We ran SevenNet-l3i5 (machine-learned potential) on hexagonal RuCo$_2$Ni (P-6m2, hexagonal) and found that its volume is 11.9 Å3/atom.

When Cd2Pb2PAs3 (C2) is calculated with DFT-PBEsol, the volume is 28.7 Å3/atom.